Compound  Case  Method  Remark  Result
bare (0001)-oriented slab of hexagonal La2O3  Si atom (in C3H9Si; bonded to 3 C, and to O of the surface) of the adsorbed product of the step SiMe3(NMe2) → SiMe3* + NMe2*, coverage 0.83 × 10¹⁴ cm⁻²  r²SCAN ΔSCF on r²SCAN+rVV10 geometries  not checked against measurements; the product may have lower forms  initial-state part of the Si 2p3/2 shift (relative to Si bonded to N and 3 C in gaseous SiMe3(NMe2)) 0.55 eV
(111) surface of TiN with a full oxygen overlayer where the next nitrogen layer would lie and hydrogen on every third oxygen atom  Si atom (in C7H18NSi, which has no bond to the surface; bonded to N and 3 C) of reacted trimethyl(pyrrolidino)silane (turned into C7H18NSi (with H from the slab, with no bond to the surface)), coverage 1.08 × 10¹⁴ cm⁻²  r²SCAN ΔSCF on r²SCAN+rVV10 geometries  not checked against measurements; an idealized termination; other products may be lower  initial-state part of the Si 2p3/2 shift (relative to Si bonded to N and 3 C in gaseous SiMe3(NC4H8), after adding the adsorbate-free surface's work function) 2.02 eV
adsorbate-free Si(100) with buckled Si-Si dimers in a p(2×2) arrangement  Si atom (bonded to H and 3 C) of intact adsorbed SiHMe3, coverage 0.85 × 10¹⁴ cm⁻²  r²SCAN ΔSCF on r²SCAN+rVV10 geometries  not checked against measurements  initial-state part of the Si 2p3/2 shift (relative to Si bonded to H and 3 C in gaseous SiHMe3) 2.14 eV
adsorbate-free Ge(100) with buckled Ge-Ge dimers in a p(2×2) arrangement  Si atom (in H2ISi; bonded to 2 H and I, and to Ge of the surface) of reacted SiH2I2 (split into H2ISi (on Ge) and I (on Ge)), coverage 0.78 × 10¹⁴ cm⁻²  r²SCAN ΔSCF on r²SCAN+rVV10 geometries  not checked against measurements; other products may be lower  initial-state Si 2p3/2 binding-energy shift vs. Si bound to 2 H and 2 I in SiH2I2(g) -0.27 eV
clean Si-Co-Si trilayer-terminated CoSi2(111)  Si atom (bonded to H and 3 N) of intact adsorbed SiH(NMe2)3, coverage 0.91 × 10¹⁴ cm⁻²  r²SCAN ΔSCF on r²SCAN+rVV10 geometries  its lab check passed, but had no case like this; at best metastable, as a reacted form is lower  initial-state term of ΔEB(Si 2p3/2) relative to the substrate line 1.73 eV
clean C54-TiSi2(001) slab  Si atom (bonded to N and 3 C) of intact adsorbed SiMe3(NMe2), coverage 0.64 × 10¹⁴ cm⁻²  r²SCAN ΔSCF on r²SCAN+rVV10 geometries  not checked against measurements; the thin slab distorts; the surface is metastable, as it has a lower form; a bond of the surface opens  initial-state part of the Si 2p3/2 shift (relative to Si bonded to N and 3 C in gaseous SiMe3(NMe2), after adding the adsorbate-free surface's work function) 1.26 eV
adsorbate-free Ru(0001)  Si atom (bonded to N and 3 C) of intact adsorbed trimethyl(pyrrolidino)silane, coverage 0.99 × 10¹⁴ cm⁻²  r²SCAN ΔSCF on r²SCAN+rVV10 geometries  not checked against measurements  initial-state part of the Si 2p3/2 shift (relative to Si bonded to N and 3 C in gaseous SiMe3(NC4H8), after adding the adsorbate-free surface's work function) 2.27 eV
bare RuAl(110)  Si atom (bonded to O and 3 C) of intact adsorbed SiMe3(OMe), coverage 1.00 per nm²  r²SCAN ΔSCF on r²SCAN+rVV10 geometries  not checked against measurements; at best metastable, as a reacted form is lower  initial-state part of the Si 2p3/2 shift (relative to Si bonded to O and 3 C in gaseous SiMe3(OMe), after adding the adsorbate-free surface's work function) 1.62 eV